{"compound": "Nb3V4Sn2", "space_group": "P-3m1", "system": "(11-20) surface, 4.5 Å film", "method": "DFT (PBEsol)", "average DOS within approximately ±0.2 eV of the Fermi level [states/eV per atom]": 1.231}
{"compound": "HgZn2O3", "space_group": "Fdd2", "method": "DFT (r2SCAN)", "volume [Å^3/atom]": 13}
{"compound": "MnFe3Se4", "space_group": "P-42m, #111", "system": "P-on-Se substitution (PSe), 1 in 16", "method": "GAM", "average DOS within approximately ±0.4 eV of the Fermi level [states/eV per atom]": 0.794, "spin polarization near EF [%]": -22.68, "total spin moment ms of the cell [Bohr magnetons]": 0.291, "largest local magnetic moment (spin contribution) [Bohr magnetons]": 3.022}
{"compound": "Ta3NbCo8Ga4", "space_group": "Pm-3m, #221", "method": "MACE-MPA-0 (machine-learned potential)", "E_f [eV per atom]": -0.3}